{"compound": "C6H10N2O4", "space_group": "Ibam, #72", "system": "external pressure of 6 GPa", "method": "r2SCAN+D3(BJ)", "conduction-band effective mass [m₀]": 2.50}
{"compound": "HfZr2VN4", "space_group": "C2", "system": "no spin", "method": "r2SCAN", "atomic volume [Å³ per atom]": 11.2}